{"compound": "MgO2", "space_group": "Pa-3", "system": "+3% uniaxial strain along [001], other dimensions held", "method": "AM05", "remark": "without LO-TO splitting", "highest zone-center phonon frequency [cm-1]": 900}
{"compound": "Na2SiSO6", "space_group": "R3", "method": "r²SCAN+D3(BJ)", "lowest optical phonon at the zone centre (negative if imaginary) [cm⁻¹]": 219.7, "mean electronic relative permittivity": 2.837, "long-wavelength refractive index (mean over directions)": 1.684, "birefringence (extraordinary less ordinary index)": -0.134}